First-principles data

Calculations on Cd substituting for In in Ti3In in Pm-3n (1 in 8) with PBEsol yield a density of states within about 0.4 eV of the Fermi level of 1.359 states/eV per atom.

With r2SCAN, we obtain for AlCo6Ge in P4/mmm a density of states within about 0.4 eV of the Fermi level of 0.597 states/eV per atom, a spin polarisation near the Fermi level of -45.79 % and a largest spin moment on one atom of 1.895 μB.

Calculations on neutral V(Pt) (next to 8 Mg and 4 Pt) in Pt3ZrMg2 in P4/mmm (simulation box of 24 atoms) with HISS yield a density of states within about 0.4 eV of the Fermi level of 0.379 states/eV per atom.

Calculations on neutral Ti(Ca) in Ir2TiCaGe in I-4m2 (simulation box of 25 atoms) with HISS yield a density of states within about 0.4 eV of the Fermi level of 0.435 states/eV per atom.

Calculations on neutral H(i) in Ru3Sc3Ge2Si in P-62m (simulation box of 27 atoms) with r2SCAN yield a density of states within about 0.4 eV of the Fermi level of 0.305 states/eV per atom.

With r2SCAN+rVV10+SOC, we obtain for Sb substituting for Si (site 3 of 3) in Co2Ni3Si10 in I4/mmm (10% Sb) a density of states within about 0.4 eV of the Fermi level of 0.266 states/eV per atom.

Calculations on GaAl3Ru4Mn4Nb4 in P-43m with OFR2 yield a density of states within about 0.4 eV of the Fermi level of 0.780 states/eV per atom, a spin polarisation near the Fermi level of -73.93 % and a largest spin moment on one atom of 1.021 μB.

Calculations on BaAgAl3 in I4mm with HSE06 yield a density of states within about 0.4 eV of the Fermi level of 0.381 states/eV per atom.

Calculations on neutral C(i) in Pd9Nb2Sb in P4/mmm (simulation box of 24 atoms) with r2SCAN yield a density of states within about 0.4 eV of the Fermi level of 0.594 states/eV per atom.

With LDA, we obtain for MgIrSn in P4/nmm a density of states within about 0.4 eV of the Fermi level of 0.375 states/eV per atom.

With BEEF-vdW, we obtain for a neutral B interstitial in TiNiSi4 in C2/m (36-atom cell) a density of states within about 0.4 eV of the Fermi level of 0.344 states/eV per atom.

Calculations on Ni7Co4Fe in P-1 with HSE06 yield a density of states within about 0.4 eV of the Fermi level of 0.276 states/eV per atom, a spin polarisation near the Fermi level of -20.42 % and a largest spin moment on one atom of 3.358 μB.